Calculated properties

alpha-cristobalite SiO2 (101) surface carrying 4.9 × 10¹⁴ NH2/cm², band of the N-H stretch of weakly hydrogen-bonded NH2 bonded to Hf and Si (the lower in wavenumber of 2 such; one mode per cell) at the reacting site after the step N-H* + Hf(NEtMe)4 → N-Hf(NEtMe)3* + HNEtMe, 1.6 nm² supercell by DFT-PBEsol (remark: such values missed their lab check in r2SCAN+rVV10; one of several forms of this termination; the product may have lower forms) → harmonic vibrational wavenumber ν̃ 3085 cm-1
β-phase Si3N4 (0001) surface with areal densities of 6.0 NH2/nm² and 6.0 NH/nm², band of the Si-N stretch of NH2 bonded to Si (mixed with the motion of the slab's own bonds; 5 modes per cell) at the reacting site before the step Ru(dmbd)(CO)3 → Ru(dmbd)(CO)2* + CO (dmbd = 2,3-dimethylbutadiene), 1.5 nm² supercell by r²SCAN+rVV10 (remark: such values missed their lab check in r2SCAN+rVV10) → intensity-weighted average harmonic wavenumber 834 cm-1, ω_harm (D in place of H) 791 cm-1
clean Ru(0001) surface, band of the bend of CH bonded to two C and Co (mixed with the skeletal bend at CH bonded to two C and Co; the 6th highest in wavenumber of 6 such; 5 modes per cell) at the reacting site after the step CoCp(CO)2 → Co(C5H5)(CO)* + CO*, 1.0 nm² supercell by r²SCAN+rVV10 (remark: such values missed their lab check in r2SCAN+rVV10; the product may have lower forms) → intensity-weighted average harmonic wavenumber 840 cm-1, ω_harm (D in place of H) 673 cm-1